cubic Ti-Pd-Pb compound TiPdPb [F-43m], temperature: 300 by hybrid DFT (HSE06) -> κL along c at 300 K (HSE06, phonon BTE) 10.05 W/mK
BeSiO3 [Ibam], temperature: 300, grain: 20 by hybrid DFT (HSE06) -> κL along c at 300 K (HSE06, phonon BTE) 30.39 W/mK
zircon-type TaBO4, temperature: 300, grain: 20 by hybrid DFT (HSE06) -> κL along c at 300 K (HSE06, phonon BTE) 55.89 W/mK
scheelite-type MoSrO4, temperature: 300 by hybrid DFT (HSE06) -> κL along c at 300 K (HSE06, phonon BTE) 2.75 W/mK; vs experiment: thermal conductivity 4.2 W/(m K) (tetragonal, single crystal, along c, 300 K)
CuBe2BS4 [I-4], temperature: 300 by hybrid DFT (HSE06) -> κL along c at 300 K (HSE06, phonon BTE) 21.27 W/mK
CaGa2O4 [Pnma], temperature: 300 by hybrid DFT (HSE06) -> κL along c at 300 K (HSE06, phonon BTE) 6.25 W/mK
rhombohedral radium lead fluoride RaPbF6 [R-3], temperature: 300 by hybrid DFT (HSE06) -> κL along c at 300 K (HSE06, phonon BTE) 1.09 W/mK
spinel Rh2MgO4, temperature: 300 by hybrid DFT (HSE06) -> κL along c at 300 K (HSE06, phonon BTE) 69.92 W/mK
HfO2 [Pbcn], temperature: 300, grain: 20 by hybrid DFT (HSE06) -> κL along c at 300 K (HSE06, phonon BTE) 16.30 W/mK; vs experiment: HfO2 (phase not stated): thermal conductivity 1.73 W/(m K) (ceramic)
orthorhombic Ba2SiO4 [Pnma], temperature: 300 by hybrid DFT (HSE06) -> κL along c at 300 K (HSE06, phonon BTE) 0.75 W/mK
BaHgGeTe4 [Ama2], temperature: 300 by hybrid DFT (HSE06) -> κL along c at 300 K (HSE06, phonon BTE) 0.59 W/mK
tetragonal Cd2TeS [I-42d], temperature: 300 by hybrid DFT (HSE06) -> κL along c at 300 K (HSE06, phonon BTE) 5.35 W/mK